At the DFT (LDA) level, HfO$_2$ + 18.8 at.% Er (cation basis), orthorhombic Pbca, antipolar, with 4.69% of O sites empty to balance the dopant charge (stress-free, one quasi-random Hf26Er6O61 cell) (remark: not checked against measurements; a more distorted form of the stress-free antipolar phase is lower) shows a shortest axis of the pseudocubic unit cell of 5.019 angstrom, an intermediate pseudocubic lattice constant of 5.068 angstrom and a longest pseudocubic axis of 5.188 angstrom.
According to DFT-HSE06, the complex formed by a vacancy on the Ga sublattice and a substitutional Sn impurity at the In site in IGZO (P2/m) (Ga and Zn ordered in rows, charge -1, spin 1/2, on the In site with 6 O at a mean 2.19 Å, about C1 symmetry, nucleus: Zn with 4 O at 1.95 to 2.01 Å, 1.98 Å from the atom with the most spin) (remark: the isotropic part lacks core polarization) has an a$_{iso}$(⁶⁷Zn) of -17.5 MHz and an axial hyperfine parameter b(⁶⁷Zn) (where A∥ = a + 2b) of -1.81 MHz.
At the r²SCAN ΔSCF on r²SCAN+rVV10 geometries level, a Si atom (bonded to 4 Cl, and to N of the surface) of intact adsorbed SiCl4 on TiN(100) (clean surface) (coverage 0.86 per nm²) (remark: not checked against measurements; at best metastable, as a reacted form is lower) shows a Si 2p3/2 binding energy shift relative to Si bonded to 4 Cl in gas-phase SiCl$_4$, with the work function of the adsorbate-free surface added of -5.52 eV, an initial-state Si 2p3/2 binding energy shift (vs. Si bound to 4 Cl in gaseous SiCl$_4$, work function of the adsorbate-free surface added) of -1.50 eV and a core-hole screening part of ΔE$_B$(Si 2p3/2) relative to Si coordinated by 4 Cl in SiCl$_4$(g), with the adsorbate-free work function Φ added of -4.02 eV.
According to DFT-PBEsol, cobalt aluminide (Pm-3m) (in tension along [111], other stresses relaxed) (remark: the same calculation in r2SCAN missed its lab check) has an ideal tensile strength σ$_{ideal}$ at the first Cauchy stress maximum of 29.7 GPa.